TM run on SbTeCl in P3m1, neutral Cl vacancy, 27-atom cell (remark: doubtful: the moment doesn't fit the electron count, so bands are partly filled on this k-mesh) finished: net spin moment of the cell = 0.549 μB, largest spin moment on one atom = 0.053 μB
BEEF-vdW run on TaW6(10-10) in R-3, d_slab = 10.3 Å finished: density of states within about 0.2 eV of the Fermi level = 0.703 states/eV per atom
PBEsol+U run on Ca4FeO5(110) in I4/m, d_slab = 10.4 Å finished: net moment = 0.40 μB per atom
hybrid DFT (HSE06) run on NaAg3S2 in Fd-3m, gold-for-silver substitution, 1 out of 12 finished: lattice constant a = 12.53 Å, mean distance from the doped site to its 2 nearest neighbours = 2.347 Å, change in volume per atom = 0.305 %
DFT (PBEsol) run on VMoSi in P-62m finished: elastic constant C33 = 319.1 GPa, elastic constant C44 = 131.8 GPa, Poisson's ratio (Hill average) = 0.305, longitudinal speed of sound in a polycrystal = 7.178 km/s, transverse speed of sound in a polycrystal = 3.802 km/s, elastic Debye temperature = 531.5 K
DFT (PBEsol) run on SnSi5C6 in Pmm2, gallium-for-tin substitution, 1 out of 6 (remark: doubtful) finished: substitution energy = -0.53 eV
N12-SX run on Ca3Ag2Al7 in R-3m finished: calculated band gap = 0.00 eV
r2SCAN+rVV10 run on TiIr2In in P4/mmm finished: volume = 15.7 Å³ per atom